La3Sb2S (space group P-3m1); DFT-PBEsol; volume 30.4 Å³ per atom
Pb3SnS4 (space group R-3m), neutral antisite Sn on the Pb sublattice (Sn_{Pb}) (site 1 of 2), 32-site supercell, all Δμ = 0 relative to the elemental phases; mBEEF (remark: doubtful: it includes the strain energy of another functional's geometry); defect formation energy 0.35 eV
NbWGe2Si2 (space group P4mm), neutral Si vacancy (next to 1 Ge, 1 Nb, 4 Si and 4 W), 24-atom cell, from the pure elements; PET-MAD-S 1.6 (machine-learned potential); defect formation energy 2.41 eV
LaHfRh2 (space group P4/mmm), (110) face, 4.6 Å thick layer; DFT (r2SCAN) (remark: doubtful); density of states within about 0.2 eV of the Fermi level 0.641 states/eV per atom
In2Sb4S8ClF (space group Cm); SevenNet-0+D3(BJ) (machine-learned potential); bulk modulus 32 GPa
Sr2Pt2Sn (space group C2/c), (010) face, 8.9 Å thick layer; mBEEF; work function 3.25 eV
TiCrCo2 (space group P4/mmm), neutral Cr vacancy (V_{Cr}), cell size N_atoms = 32; DFT-PBEsol; density of states within about 0.4 eV of the Fermi level 0.795 states/eV per atom; spin polarisation near the Fermi level 53.03 %; net spin moment of the cell 26.71 μB; largest spin moment on one atom 2.085 μB
PdAu2Sn6, (100) film, about 10 Å thick (on the ordered crystal's own axes), with Ge for the outermost Sn; DFT-PBEsol; mean distance to the nearest neighbour 2.709 Å; height between the outermost atoms 9.041 Å; distance from a replaced site to the nearest atom of the rest of the film 2.578 Å
SrMgPt2Si2 (space group P-3m1), neutral Si vacancy (V_{Si}), cell size N_atoms = 54; hybrid DFT (HSE06); density of states within about 0.4 eV of the Fermi level 0.312 states/eV per atom
Ba5P4 (space group Cmce), K-on-Ba substitution (K_{Ba}) (14-fold site), on 1 of 20 sublattice sites; DFT (r2SCAN); substitution energy 1.48 eV
K5PdO2I (space group P4/mmm); hybrid DFT (HSE06); calculated widest gap near the Fermi level 1.567 eV; calculated gap between filled and empty levels 1.567 eV
BaLaAgS3 (space group C2/m), neutral Ba-on-La antisite, 36-atom cell, from the pure elements; vdW-DF2 (remark: doubtful: it includes the strain energy of another functional's geometry); defect formation energy 2.13 eV
Zr2N2O (space group I4/mmm), (101) face, 3.8 Å thick layer; DFT (r2SCAN); ionization potential 5.29 eV
BaScAuTe3 (space group Cmcm), Se-on-Te substitution (Se_{Te}) (3-fold site), on 1 of 18 sublattice sites; DFT-PBEsol; substitution energy -0.46 eV
CoNiCu3Al5 (space group P4mm), (110) face, 6.2 Å thick layer; hybrid DFT (HSE06) (remark: doubtful); work function 4.71 eV
HfZr3N4 (space group P4/mmm); PET-OMAD-S (machine-learned potential) (remark: without LO-TO splitting); top optical phonon 526 cm⁻¹
CaMnAsH (space group P4/nmm), (100) surface, 5.7 Å film; hybrid DFT (HSE06); calculated band gap 0.00 eV
CrB-type YGe, (100) face, 8.5 Å thick layer; hybrid DFT (HSE06); work function 3.87 eV
stannite Cu2HgGeS4, Se-on-S substitution (Se_{S}), on 1 of 16 sublattice sites; SG4 (remark: doubtful: it includes the strain energy of another functional's geometry); substitution energy 0.19 eV
Mg2Cu (space group Fddd), neutral Mg vacancy (V_{Mg}) (site 1 of 2), cell size N_atoms = 36; DFT (r2SCAN); density of states within about 0.4 eV of the Fermi level 0.307 states/eV per atom
BaYPt2P2 (space group P-3m1), neutral Y vacancy (V_{Y}), 24-site supercell, all Δμ = 0 relative to the elemental phases; mBEEF (remark: doubtful: it includes the strain energy of another functional's geometry); defect formation energy 5.55 eV
Hf4Se5Te3 (space group Pm), sheet, 1 ML; N12-SX; calculated smallest direct gap 0.633 eV
Sr2Ir2GaSi (space group P4mm), neutral Ir vacancy (V_{Ir}), 24-site supercell, all Δμ = 0 relative to the elemental phases; DFT-PBEsol; defect formation energy 1.83 eV
BaLa2O4 (space group Fd-3m); GW (G0W0@r2SCAN); calculated widest gap near the Fermi level 4.752 eV; calculated gap between filled and empty levels 4.752 eV
Ag3TeSe4 (space group Pmn21); MACE-MPA-0 (machine-learned potential) (remark: without LO-TO splitting); top optical phonon 177 cm⁻¹
Hf3Nb3Si2 (space group R-3); MACE-MPA-0 (machine-learned potential); energy of formation -0.37 eV per atom
HfTiInN (space group P-3m1); DFT-PBEsol (remark: without LO-TO splitting); top optical phonon 571 cm⁻¹
ScPdCuNi3 (space group R3m); optPBE-vdW; energy of formation -0.39 eV per atom
Hf8B3C5 (space group I4/mmm); DFT (r2SCAN); volume 13.0 Å³ per atom
Pt3Au (space group Pm-3m); MACE-MPA-0 (machine-learned potential); bulk modulus 209 GPa
MgIrZn (space group I4mm), (110) face, 13.3 Å thick layer; PET-OMAD-S (machine-learned potential); surface energy 1.55 J/m²
LaSnO (space group P4/nmm), (100) face, 6.1 Å thick layer; DFT (r2SCAN); work function 2.61 eV